Computed values

compound, space group, functional, remark, result
orthorhombic W₃IrB₃, Cmcm, DFT (r2SCAN), -, "electrons per atom (filled shells, W 5d) 4.9; band centre from the Fermi level (filled shells, W 5d) -3.92 eV; electrons per atom (filled shells, Ir 5d) 7.8; band centre from the Fermi level (filled shells, Ir 5d) -4.41 eV; electrons per atom (filled shells, B 2p) 2.6; band centre from the Fermi level (filled shells, B 2p) -5.80 eV"
hexagonal Hf₃Cu₂In₃, P6̄2m, DFT (r2SCAN), "metallic, and in good metals electrons carry most of the heat", bulk over shear modulus 2.06; longitudinal sound speed 4.19 km/s; transverse sound speed 2.28 km/s; mean sound speed 2.54 km/s; Debye temperature 283 K; minimum lattice thermal conductivity 0.68 W/(m K)
RbNaAgP, P21/m, r2SCAN+rVV10 shifted to the HSE06 gap, -, theoretical onset above band gap 0.32 eV; onset of direct absorption at 10 per μm 2.00 eV; efficiency of an ideal solar cell 0.5 μm thick by direct absorption 20.4 %
BaCu3Se3, Pm-3n, DFT (r2SCAN), -, interband ε2 (0.5 eV) 20; interband ε2 (0.75 eV) 18; interband ε2 (1 eV) 5.0; interband ε2 (1.25 eV) 3.3; interband ε2 (1.5 eV) 1.5; interband ε2 (2 eV) 0.54
orthorhombic Cs₂Cu₂ZrTe₄, C222, r2SCAN+rVV10, -, elastic constant (C44) 18.6 GPa; elastic constant (C55) 18.3 GPa; elastic constant (C66) 18.9 GPa
tetragonal RaAc₂MnS₅, I4/mcm, r2SCAN+rVV10, -, Neel temperature 55 K; mean field temperature 80 K; Curie Weiss temperature -80 K; magnon bandwidth 8.3 meV; fastest magnon speed 6.5 km/s; slowest magnon speed 3.5 km/s
monoclinic La₃Zn₂Si₂, C2/m, DFT (r2SCAN), -, mean interband ε2 from 800 to 2500 nm 27
orthorhombic Ba₃Pd₂As₃, Cmcm, r2SCAN+rVV10, -, shear modulus 28.3 GPa; Young's modulus 72.4 GPa; Poisson ratio 0.28; density 6.52 g/cm³; hydrostatic bulk modulus 55.0 GPa; universal anisotropy index 0.16